Computed values

Q: What does PBEsol give for a Cs2NaScI6(110) slab in Fm-3m (t_film = 16.8 Å)?
A: The ionization potential is 5.75 eV.

Task: estimate the HSE06@PBE result for a nanosheet of BiSbTe3 in P2/m (1 ML).
Answer: ionization potential 5.25 eV

Task: estimate the LDA result for an InGaPSb(11-20) slab in P3m1 (t_film = 6.3 Å).
Answer: ionization potential 5.24 eV

Task: estimate the PBEsol result for Br substituting for S (next to 1 Pt and 2 Sn) in a sheet of SnPt2S6 (1 in 18).
Answer: ionization potential 5.04 eV

Q: What does r2SCAN give for a SnPtTe4(100) slab in C2/m (t_film = 5.5 Å)?
A: The ionization potential is 5.17 eV.

Q: What does PBE+rVV10L give for a nanosheet of monoclinic GaTe in C2/m (N = 2 layers)?
A: The ionization potential is 4.92 eV.
As measured, GaTe (C2/m) has an ionisation energy of 4.95 eV.

Q: What does r2SCAN give for a nanosheet of In2SeS in P-3m1 (N = 3 layers) (remark: doubtful)?
A: The ionization potential is 5.92 eV.

Q: What does rSCAN give for a CdZnSe2(11-20) slab in R3m (t_film = 6.3 Å)?
A: The ionization potential is 6.01 eV.

Task: estimate the PBEsol result for a HfZrO4(001) slab in P21 (t_film = 10.5 Å).
Answer: ionization potential 3.82 eV

Q: What does LDA give for a zinc-blende GaP(110) slab (t_film = 3.8 Å)?
A: The ionization potential is 5.72 eV.
Measurements on it find an ionisation energy of 5.98 eV (single crystal, (110) face, 1x1 surface).

Q: What does LDA give for a SiO2(110) slab in I-4 (t_film = 12.3 Å)?
A: The ionization potential is 8.05 eV.
As measured, SiO2 (amorphous) has an ionisation energy of 9.4 eV.

Task: estimate the PBE+D3(BJ) result for a nanosheet of CdI2-type HfSe2 (N = 4 layers).
Answer: ionization potential 5.43 eV

Q: What does PBE give for a nanosheet of Pt3SeS5 (remark: doubtful)?
A: The ionization potential is 6.34 eV.

Task: estimate the LDA result for a GaAlNP(11-20) slab in P3m1 (t_film = 3.5 Å).
Answer: ionization potential 5.84 eV

Task: estimate the r2SCAN result for a CdZnTe2(100) slab in Pmn21 (t_film = 4.5 Å).
Answer: ionization potential 5.83 eV

Task: estimate the PBEsol+D3(BJ) result for a sheet of Sb2SeTe2 in R3m (3 layers) (remark: doubtful).
Answer: ionization potential 4.19 eV

Q: What does PBE give for a Sn2GeSi(11-20) slab in R3m (H-terminated 8.6 Å slab)?
A: The ionization potential is 4.52 eV.

Task: estimate the PBEsol result for a HfTiO4(001) slab in P-421m (t_film = 18.5 Å).
Answer: ionization potential 5.11 eV

Q: What does LDA give for an InGaO3(0001) slab in R-3 (t_film = 4.7 Å)?
A: The ionization potential is 5.59 eV.

Q: What does rSCAN give for the (001) surface of SiGe in Pmma (22.2 Å film, hydrogen-capped)?
A: The ionization potential is 4.71 eV.

Q: What does PBEsol give for a Ge5Sn(100) slab in I-4m2 (H-terminated 4.1 Å slab)?
A: The ionization potential is 4.75 eV.

Q: What does PBE+D3 give for the (001) surface of TeO2 in P43212 (5.6 Å film)?
A: The ionization potential is 5.92 eV.

Task: estimate the PBE+D3(BJ) result for a nanosheet of Ga2SeS in P63mc (1 ML) (remark: doubtful).
Answer: ionization potential 5.92 eV

Q: What does HSE03 give for a sheet of CdCl2-type CoCl2 in R-3m (2 layers)?
A: The ionization potential is 8.10 eV.